Compound & Case & Theory & Remark & Result \\
\hline
hydroxylated α-cristobalite SiO$_{2}$(101) (single silanols, 4.9 OH/nm²) & C atom (in C9H21O3Ti; bonded to H, O and 2 C; one of 3 alike) of the adsorbed product of the step O-SiMe3* + Ti(OiPr)4 → O-Ti(OiPr)3* + SiMe3(OiPr) (earlier: SiMe3(NMe2) binds at O-H and loses NMe2 as HNMe2), θ = 0.61 nm⁻² & r²SCAN ΔSCF on r²SCAN+rVV10 geometries & its lab check passed, but had no case like this; the product may have lower forms & C 1s binding energy (referenced to the vacuum level of the adsorbate-free surface, calibrated to one measured line) 292.15 eV \\
(2×1) Ge(100) with one hydrogen atom chemisorbed on each atom of the surface dimers & etch step (*Ge)2(*GeH)GeCl + HF(g) → (*Ge)2GeClF + *GeH2 (HF breaking the Ge-Ge dimer bond), 1.28 nm² surface cell & transition-state theory on r²SCAN+rVV10 & this method missed its lab check on barriers & log10 of the rate of passage through the TS in s⁻¹ per free site from the gas-phase reactant at 1 Torr and 25 °C -15.1; log10 of the rate of passage through the TS in s⁻¹ per free site from the gas-phase reactant at 1 Torr and 250 °C -7.2; log10 of the rate of passage through the TS in s⁻¹ per free site from the gas-phase reactant at 1 Torr and 600 °C -2.9; log10 k (k in s⁻¹, reaction from the adsorbed state, 25 °C) -11.7; log10 k (k in s⁻¹, reaction from the adsorbed state, 250 °C) -1.3; log10 k (k in s⁻¹, reaction from the adsorbed state, 600 °C) 4.2 \\
amorphous multicomponent oxide with In, Ga and Zn cations in a mole ratio of 5:1:3 & nearest metal to an H on metal at an O vacancy holding one H (charge +1) & HSE06 on r²SCAN geometries & such values missed their lab check; a learned potential made the glass; some sites include a lasting rearrangement of the glass & magnitude of the ⁶⁷Zn quadrupole coupling constant C_Q, averaged over 6 sites where the metal is Zn 21.0 MHz; min abs(C_Q) of ⁶⁷Zn over 6 sites where the atom is Zn 12.5 MHz; ⁶⁷Zn NMR quadrupolar coupling magnitude abs(C_Q), highest of 6 Zn sites 39.0 MHz; 1σ variation over 6 Zn sites in the unsigned ⁶⁷Zn NMR quadrupolar coupling C_Q 9.7 MHz \\
amorphous W$_{2}$C with one W atom replaced by Re & mean value over the sites sampled & PBEsol on r²SCAN geometries & not checked against measurements; a learned potential made the glass; sites were chosen for an easy hop of the host's atom & solute–vacancy binding energy for an adjacent W vacancy (positive = attraction) -0.12 eV; jump barrier into an adjacent tungsten vacancy 0.86 eV; excess activation energy of vacancy-mediated hopping over W's own (hop barrier difference less vacancy binding) 0.20 eV \\
O vacancy with added NH near the interface of HfO2/SiO2 on Si(001) (model 2) & 0.0 Å deep in Si, interface 1, top SiO$_{2}$/Si(001) interface & DFT-HSE06 & one site in one model; shallow levels aren't counted & stable charge q for E$_{V}$ ≤ E$_{F}$ ≤ E$_{C}$ of Si 0.00 e \\
V_O in amorphous In-Nb-O (In:Nb = 5:1 at. ratio) & - & DFT-HSE06 & a learned potential made the glass; not checked against measurements; only 5 of 12 sites gave a value; in r2SCAN it would probably ionise first at most sites; a larger cell would probably lower r2SCAN's barrier at most sites & inter-site standard deviation of the lowest single-step vacancy migration energy, charge 0 0.33 eV \\
amorphous multicomponent oxide with In, Ga and Zn cations in a mole ratio of 2:1:2 & In atom (bonded to 6 O; 3.01 Å from the defect) at an O vacancy with one H 2.2 Å away (charge -1; as H on metal; the missing O was bonded to 3 In and 1 Ga; the metals nearest to the vacant site are Ga at 1.6 Å, In at 2.2 Å, In at 2.5 Å, In at 2.5 Å and Ga at 3.4 Å) & LAK on r²SCAN geometries & such values missed their lab check, which had only other elements; a learned potential made the glass; it may ionize in a larger cell; metals trap two of the electrons, and in HSE06 such forms are almost never as stable as charge +1 & ¹¹⁵In quadrupolar coupling constant C_Q -99 MHz \\
HCHO_ads → HCO_ads + H_ads on silicon-terminated Mo$_{5}$Si$_{3}$(110) & - & rev-vdW-DF2 & this method missed its lab check & activation barrier relative to the adsorbed reactant 0.92 eV; apparent activation barrier, referenced to the gas-phase reactant -1.00 eV \\
a shorted capacitor of polar (Pca21) Hf0.5Zr0.5O2 (001) between Mo(110) electrodes & 8 cation planes thick, ordered alloy, bcc Mo strained to fit the film, abrupt single-domain model, polarization counted from cubic fluorite, with Ta in place of the metal of the electrode's first plane at its top interface, polarized toward the top interface & PBEsol on r²SCAN+rVV10 geometries & the same calculation in HSE06 missed its lab check & n-type Schottky barrier with polarisation pointing away from the interface 1.31 eV; Schottky barrier for electrons Φ$_{Bn}$ (P toward the contact) 1.02 eV; p-type Schottky barrier with polarisation pointing away from the interface 2.73 eV; p-type Schottky barrier with polarisation pointing towards the interface 3.03 eV \\
Mn substituting for Al at the coincidence interface of Al3Sc(111) with N-terminated wurtzite AlN(000-1) & substituting on the most compressed Al site, one solute atom per 1.16 nm², matched at 4:13 surface cells, rotated by 13.9°, AlN strained by 3.2% and 3.2% & DFT-r2SCAN & not checked against measurements; an idealized interface, with no sites tried inside the AlN & ΔE$_{seg}$ from a substitutional site in bulk Al$_{3}$Sc (negative = attractive) 0.01 eV \\
gaseous Hf(vinyl)(NMe2)3 & name: tris(dimethylamido)(vinyl)hafnium & ωB97X-D3(BJ) & - & Hirshfeld charge of the hafnium atom 0.68 e; Hirshfeld charge on the vinyl group -0.25 e; Hirshfeld group charge per coordinated dimethylamide -0.13 e \\
P substituting for Si at the (211) twin boundary in C11b WSi2 & substituting for Si 2.5 Å from the boundary plane, one solute atom per 0.85 nm² & DFT-r2SCAN & not checked against measurements & ΔE$_{seg}$ from a substitutional site in bulk WSi$_{2}$ (negative = attractive) -0.14 eV \\